First-principles data

InSiTe3 in P-31m, Mo_Te, 1/18 substitution by DFT (r2SCAN) (remark: doubtful: the moment doesn't fit the electron count, so bands are partly filled on this k-mesh) -> calculated HOMO-LUMO energy gap ΔEHL 0.000 eV
SnClBr in Pnma, neutral Cl interstitial, 24-atom cell by DD-r²SCANH -> calculated HOMO-LUMO energy gap ΔEHL 0.000 eV
InAlAsSb in P3m1 by r²SCAN+rVV10 -> calculated HOMO-LUMO energy gap ΔEHL 0.145 eV
Hf2ZrS4Se2, Nb substituting for Zr in a sheet, 1 in 4 by hybrid DFT (HSE06) -> calculated HOMO-LUMO energy gap ΔEHL 1.054 eV, total spin moment ms of the cell 1 μ_B, highest spin magnetic moment among all atomic sites 0.660 μ_B
AlGa6As5Sb2 in P1, Te_Sb (next to 3 Al and 1 Ga), 1/6 substitution by optB88-vdW -> calculated HOMO-LUMO energy gap ΔEHL 0.000 eV
AlCoMn2 in F-43m by HSEsol (remark: doubtful: the moment doesn't fit the electron count, so bands are partly filled on this k-mesh) -> calculated HOMO-LUMO energy gap ΔEHL 0.000 eV, highest spin magnetic moment among all atomic sites 3.730 μ_B
Ga8P3As2Sb3 in P3m1, neutral P_i, 48 atoms per supercell by DFT (r2SCAN) -> calculated HOMO-LUMO energy gap ΔEHL 0.000 eV
Sb4Te3 in R-3m, Ag substituting for Sb (3-fold site), 1 in 16 by hybrid DFT (HSE06) -> calculated HOMO-LUMO energy gap ΔEHL 0.000 eV